Calculated properties

K3SnBS5 (Cm) | r²SCAN+rVV10 | net magnetic moment μ 0.00 μB per atom
KLu$_{2}$Sc$_{3}$Ir$_{4}$Au$_{2}$ (P4/mmm) | GGA-PBEsol | bulk modulus K 105 GPa
Sm2O3 (C2/m) | r²SCANh (remark: 4f levels left out) | calculated E$_{g}$ (direct) 5.23 eV [expt.: Sm2O3 (B-form, C2/m): optical gap = 5.04 eV (film, 298 K, UV absorption edge)]
CuBeGePN4 (I-4) | r²SCAN | calculated density 5.15 g/cm3 | E$_{compound}$ − E$_{competing}$ phases 84 meV atom⁻¹ | cohesive energy E$_{c}$ 4.77 eV atom⁻¹
strontium thiogallate (Fddd) | HSEsol | V/N 22.9 Å3/atom
beryllium selenide (Pmna) | r²SCANh | net magnetic moment μ 0.00 μB per atom
Li$_{5}$GeS$_{2}$ (P$\bar{3}$m1) | r²SCANh | calculated E$_{g}$ (direct) 1.78 eV | calculated fundamental gap including spin–orbit effects 1.55 eV | calculated density 2.23 g/cm3 | E$_{compound}$ − E$_{competing}$ phases 23 meV atom⁻¹
(10$\bar{1}$4) Ta$_{7}$Nb$_{12}$N$_{20}$ surface (R$\bar{3}$m) | r²SCAN | surface energy σ 2.40 J m-2
(0001) In$_{2}$Ti$_{6}$N$_{7}$ surface (P$\bar{3}$m1) | r²SCAN | E$_{vac}$ − E$_{F}$ 3.24 eV
Fe2O2(TeO3) (P-1) | r²SCAN+U | bulk modulus K 53 GPa
C14 W$_{2}$Co$_{3}$Si | r²SCAN | root-mean-square Fermi speed ⟨v_F²⟩^(1/2) 2.12 10⁵ m/s | ω$_{p}$ (E ∥ a) 2.66 eV | b-axis plasma energy ħω_p 2.66 eV | ω$_{p}$ (E ∥ c) 3.32 eV
Mg$_{3}$B$_{2}$N$_{4}$ (Ccce) | HSE | calculated E$_{g}$ (direct) 4.27 eV | calculated density 1.93 g/cm3 | E$_{compound}$ − E$_{competing}$ phases 59 meV atom⁻¹